Calculated properties

PBEsol on HSE06 geometries predicts that a substitutional arsenic impurity at the nitrogen site adjacent to a gallium vacancy in gallium(III) nitride (charge -2, spin 1/2, about Cs symmetry, nucleus: Ga with 4 N at 1.87 to 1.97 Å, 3.38 Å from the atom with the most spin, mean of 2 alike) (remark: the isotropic part lacks core polarization) has an isotropic ⁶⁹Ga hyperfine coupling a of -18.4 MHz and an axial ⁶⁹Ga hyperfine coupling b (A∥ = a + 2b) of -0.39 MHz.
DD-PBE0 on HSE06 geometries gives a substitutional nitrogen impurity at the oxygen site adjacent to hydrogen in an interstitial position in cubic indium(III) oxide (charge +1, spin 1/2, about C1 symmetry, nucleus: In with 4 O at 2.07 to 2.23 Å and 1 N at 2.15 Å, 2.15 Å from the atom with the most spin) (remark: this charge is never the stable one; the isotropic part lacks core polarization) an isotropic ¹¹⁵In hyperfine coupling a of -200 MHz and an axial ¹¹⁵In hyperfine coupling b (A∥ = a + 2b) of -3.66 MHz.
PBEsol ΔSCF on r²SCAN+rVV10 geometries predicts that a C atom (bonded to 3 H and C) of intact adsorbed EtI on hydroxylated monoclinic HfO2(-111), with 2.3 terminal OH and 2.3 bridging OH per nm² (coverage 0.76 per nm²) (remark: its lab check passed, but had no case like this) has a core-level C 1s binding energy (from the vacuum level of the adsorbate-free surface, calibrated to one measured line) of 290.10 eV.
optB88-vdW//rev-vdW-DF2 predicts that SiCl adsorbed on the silicon-terminated (021) face of the C49 polymorph of TiSi2 (a axis shortest, b axis longest) (remark: the same calculation in rev-vdW-DF2 missed its lab check) has a formation energy (against SiH4(g), HCl(g) and H2(g)) of -1.42 eV.
transition-state theory on PBEsol with r²SCAN+rVV10's prefactor predicts that an isolated W adatom on Cu(100) whose top layer contains Si at a fraction of 1/4 (remark: not checked against measurements; the adatom is metastable, as it's lower once it enters or rearranges the surface; functionals disagree on its spin; the added element's arrangement is assumed; the prefactor is assumed, and may be tenfold off; only a scale, as the barrier is under 3 kT) has a rate per path of exchange with a surface atom (25 °C) of 1.3e+12 s⁻¹, a rate per path of exchange with a surface atom (100 °C) of 1.6e+12 s⁻¹, a rate per path of exchange with a surface atom (250 °C) of 2.1e+12 s⁻¹ and a rate per path of exchange with a surface atom (400 °C) of 2.5e+12 s⁻¹.
r²SCAN+rVV10 predicts that the reaction Ag* + Cl* + HNMe2(g) → Ag(NMe2)* + HCl(g) at a top Ag atom (originally bonded to 4 Cl) on (100)-oriented AgCl surface (1.81 nm² surface cell) (remark: not checked against measurements; includes a rearrangement of the surface; the whole slab distorted, so it may not be the real surface) has a reaction energy of the ligand's uptake of 1.51 eV.
r2SCAN meta-GGA predicts that an O atom (bonded to 2 In and 1 Ga; 3.19 Å from the defect) at an O vacancy holding two H (charge +2; as one H on metal and a hydroxyl; the missing O was bonded to 2 In, 1 Ga and 1 Zn; nearest metals In at 1.6 Å, Ga at 2.4 Å, In at 2.5 Å, Zn at 2.8 Å and In at 3.7 Å) in amorphous In-Ga-Zn oxide (In:Ga:Zn = 4:1:1) (remark: not checked against measurements; a learned potential made the glass; without the cell's charged background, about 0.2 eV higher per unit of positive charge; with the core hole its sign may differ) has an initial-state O 1s binding-energy shift (relative to its element's mean in the defect-free film) of -0.06 eV and an initial-state O 1s binding-energy shift (relative to the same atom without the defect) of -0.09 eV.
r²SCAN+rVV10 gives one Ar atom in HfSiO4 glass (transition state, bottleneck of one cell, ring atoms: 2 Hf, 6 Si and 8 O, center to nearest atom of unperturbed glass: 1.48 Å, shortest contact: 2.48 Å for Ar–O) (remark: a learned potential made the glass; bonds of the glass change) a Bader charge of Ar of 0.00 e, a largest displacement of an atom of the glass of 1.32 Å, a strain energy of the glass of 0.77 eV and a strain energy that stays once the gas is removed of 0.26 eV.